SrCuCrS3 (space group P21/m), at 300 K by r2SCAN meta-GGA => phonon frequency below which 50% of the heat is carried for a grain size of 100 nm 58 cm^-1, phonon frequency below which 90% of the heat is carried for a grain size of 100 nm 194 cm^-1
ZrPO4 (space group Cm), at 600 K by r2SCAN meta-GGA => phonon frequency below which 50% of the heat is carried for a grain size of 100 nm 78 cm^-1, phonon frequency below which 90% of the heat is carried for a grain size of 100 nm 272 cm^-1